The F–Sc complex (FO–ScHf) in polar orthorhombic hafnia (space group #29) (charge +1, spin 1/2, on the O site with 3 Hf at a mean 2.10 Å, about C1 symmetry, nucleus: F with 1 Sc at 2.15 Å, 2 Hf at 2.24 to 2.26 Å and 1 O at 2.47 Å, part of the defect, 2.96 Å from the atom with the most spin) was studied in HSE06 (remark: a lower, rearranged state exists; the electron may be partly the host's own), where its Voronoi atomic spin population ρ equals -0.001 electrons.
Within PBEsol on HSE06 geometries, Rh replacing Si (RhSi) in 3C-silicon carbide (space group #216) (3C polytype, charge -1, spin 1, about Cs symmetry, nucleus: Si with 4 C at 1.87 to 1.90 Å, 3.08 Å from the atom with the most spin, mean of 2 alike) (remark: the ground state is unsure) is found to have a Voronoi atomic spin population ρ of 0.018 electrons.